{"compound": "CuHf4In", "space_group": "P4/mmm", "method": "r²SCAN", "volume-normalized absorption cross section of a small nanosphere in water (400–700 nm) [μm²/μm³]": 13, "volume-normalized absorption cross section of a small nanosphere in water (700–1350 nm) [μm²/μm³]": 4.7}